MgZn$_{6}$S$_{3}$Te$_{4}$ [Cm], $\mathrm{As_{Te}}$ (site 3 of 4), 1 of 12 replaced by DFT-PBEsol (remark: doubtful) => net spin magnetic moment per cell 0.127 Bohr magnetons, highest spin magnetic moment among all atomic sites 0.021 Bohr magnetons
Pt$_{5}$Pd$_{2}$Zn [Pbam], $\mathrm{Fe_{Pd}}$, 1 of 8 replaced by DFT (r2SCAN) => a 5.495 Å, length of lattice vector b 11.01 Å, lattice parameter c 3.936 Å, mean distance between the dopant and its 12 nearest neighbours 2.734 Å, volumetric strain based on volume per atom -0.391 %
CsCaInBr$_{6}$(11$\bar{2}$0) surface [P312], 10.8 Å thick film by DFT (r2SCAN) => E$_{vac}$ − E$_{CBM}$ 4.00 eV
Fe$_{7}$Pt [Im$\bar{3}$m], neutral $\mathrm{Va_{Fe}}$ (next to 8 Fe), 32-atom simulation cell by DFT-PBEsol => mean density of states in a window of roughly ±0.4 eV centred on E$_{F}$ 0.840 states/eV per atom, electron spin polarization in an energy window around E$_{F}$ -16.16 %, net spin magnetic moment per cell 72.06 Bohr magnetons, highest spin magnetic moment among all atomic sites 2.772 Bohr magnetons
Nb5V [C2/m], (100) surface, 19.4 Å film by PET-MAD-S 1.6 (machine-learned potential) => γ$_{surf}$ 2.38 J m⁻²
CsAuSe3 [C2/c] by DFT-PBEsol => calculated E$_{g}$ 0.72 eV
GeSe$_{2}$ (germanium diselenide) [Fdd2] by hybrid DFT (HSE06) => calculated width of the largest electronic gap close to E$_{F}$ 2.569 eV, calculated gap between the highest occupied and lowest unoccupied levels 2.569 eV [expt.: GeSe2 (amorphous): optical gap 2.1 eV (298 K)]
LiSr2Fe2N3 [C2/c], neutral N vacancy (6-fold site), 32-atom cell by HSE12s => net spin magnetic moment per cell 0.996 Bohr magnetons, highest spin magnetic moment among all atomic sites 3.047 Bohr magnetons
CaMgYZn(110) surface [F$\bar{4}$3m], 10.4 Å thick film by MS1 => mean density of states in a window of roughly ±0.2 eV centred on E$_{F}$ 0.793 states/eV per atom
Fe$_{4}$Rh$_{5}$Cu(101) surface [P4/mmm], 11.7 Å thick film by DFT (r2SCAN) => net magnetization 1.88 Bohr magnetons per atom
Ba$_{3}$Cr$_{2}$S$_{6}$ [R$\bar{3}$c], $\mathrm{Sb_{S}}$, 1 of 24 replaced by DFT (r2SCAN) (remark: not the ground state) => substitution energy E$_{sub}$ 3.18 eV
alpha-copper indium diselenide, $\mathrm{Ta_{In}}$, 1 of 8 replaced by DFT (r2SCAN) => a 5.793 Å, lattice parameter c 11.65 Å, mean distance between the dopant and its 4 nearest neighbours 2.521 Å, volumetric strain based on volume per atom -0.530 %